First-principles data

At the BEEF-vdW level, CuAgAu2O4 (P2_1/m) (remark: doubtful: it includes the strain energy of another functional's geometry) shows an AgAuO2–CuAuO2 mixing energy (P21/m endmembers as reference) of 24.05 meV atom⁻¹.